Simulation summary

Task: estimate the ωB97M-V//r2SCAN+rVV10 result for the reaction Sn(N2H4)2* + 4 F* → Sn vacancy + SnF4(N2H4)2(g) at a top Sn atom (originally bonded to 6 F) on SnF4(001) facet (1.65 nm² surface cell) (remark: not checked against measurements).
Answer: energy to desorb the etch product 4.46 eV

Q: What does RPBE//r2SCAN+rVV10 give for the reaction Ga(HCOO)3* → Ga(HCOO)3(g) at the added Ga atom (originally bonded to 6 F) on GaF3(01-12) with one added GaF3 unit (2.01 nm² surface cell) (remark: not checked against measurements; a state is an ion pair, not a neutral adsorbed molecule; a state may be metastable)?
A: The energy to desorb the etch product is 0.87 eV.

Task: estimate the RPBE//r2SCAN+rVV10 result for the reaction YCl3(NH3)2* + 3 H* (on O) → Y vacancy holding 3 H + YCl3(NH3)2(g) at a top Y atom (originally bonded to 5 O) on pristine bixbyite Y2O3(111) surface (1.94 nm² surface cell) (remark: not checked against measurements; a state may be metastable).
Answer: energy to desorb the etch product 2.98 eV

Q: What does ωB97M-V//r2SCAN+rVV10 give for the reaction Ag(TMEDA)* + Cl* → Ag vacancy + AgCl(TMEDA)(g) (TMEDA = tetramethylethylenediamine) at a top Ag atom (originally bonded to 4 Cl) on AgCl(100) facet (1.81 nm² surface cell) (remark: not checked against measurements; the whole slab distorted, so it may not be the real surface)?
A: The energy to desorb the etch product is 3.00 eV.

Task: estimate the RPBE//r2SCAN+rVV10 result for the reaction Y(hfac)3* → Y(hfac)3(g) at the added Y atom (originally bonded to 6 F) on YF3(010) with one added YF3 unit (1.66 nm² cell) (remark: not checked against measurements).
Answer: energy to desorb the etch product -1.74 eV

Task: estimate the HSE06-D3(BJ)//r2SCAN+rVV10 result for the reaction Sc(SCH3)2* + F* → Sc vacancy + ScF(SCH3)2(g) at a top Sc atom (originally bonded to 5 F) on fivefold site on the (100) surface of ScF3 (1.62 nm² surface cell) (remark: not checked against measurements; a state may be metastable; includes a rearrangement of the surface; the vacancy's form may be peculiar to r2SCAN+rVV10).
Answer: energy to desorb the etch product 6.27 eV

Task: estimate the RPBE//r2SCAN+rVV10 result for the reaction Zr(CH3COO)2* + 2 F* → ZrF2(CH3COO)2(g) at the added Zr atom (originally bonded to 6 F) on β-ZrF4(100) with one extra ZrF4 unit (1.54 nm² surface cell) (remark: not checked against measurements).
Answer: energy to desorb the etch product 0.04 eV

Q: What does HSE06-D3(BJ)//r2SCAN+rVV10 give for the reaction HfH4* → Hf vacancy + HfH4(g) at a top Hf atom (originally bonded to 6 F; already out on the surface, 6.3 Å from its lattice site) on fluorinated monoclinic HfO2(-111) surface at a F coverage of 18.3 nm⁻² (rebuilt surface, 1.31 nm² simulation cell) (remark: not checked against measurements; the last uptake includes an O atom's return to its site; the surface has many rebuilt forms, and lower ones may exist; the surface is metastable, as it has a lower form)?
A: The energy to desorb the etch product is 4.15 eV.